Simulation summary

TASK on r²SCAN geometries gives InAlP2 (P-4m2) with Ge on 3.12% of the P sites (6.8×10²⁰ cm⁻³) (ordered alloy, periodic array of neutral dopants, at the undoped r2SCAN lattice, no spin-orbit coupling) (remark: not checked against measurements; the valence band edge is ill-defined) a calculated band center of the minority-spin Ge p states within the gap relative to E_VBM of 0.56 eV, a calculated E_min − E_VBM of the minority-spin Ge p in-gap band of 0.51 eV, a calculated top of the minority-spin Ge p impurity band in the band gap, measured from the valence band maximum of 0.72 eV, an occupation of the minority-spin Ge p level in the band gap of 0.0 % and a Ge character of the minority-spin Ge p level in the band gap of 28 %.